1. transition state of the gas-phase protolysis Ru(C2H5)Cp(CO)2 + HBr → Ru(C2H5)Br(CO)2 + CpH, singlet path: ωB97X-D3(BJ) Ru-C distance (breaking bond) 2.27 Å, Ru-C Mayer bond order (breaking bond) 1.53, H-Br distance (breaking bond) 2.05 Å, H-Br Mayer bond order (breaking bond) 0.31, Ru-Br distance (forming bond) 3.48 Å, Ru-Br Mayer bond order (forming bond) 0.15
2. the transition state of the gas-phase ligand exchange Ru(C2H5)Cp(CO)2 + BCl3 → RuCpCl(CO)2 + BCl2CH2CH3, singlet path: ωB97X-D3(BJ) Ru-C distance (breaking bond) 3.08 Å, Ru-C Mayer bond order (breaking bond) 0.11, B-Cl distance (breaking bond) 1.92 Å, B-Cl Mayer bond order (breaking bond) 0.87, Ru-Cl distance (forming bond) 3.04 Å, Ru-Cl Mayer bond order (forming bond) 0.25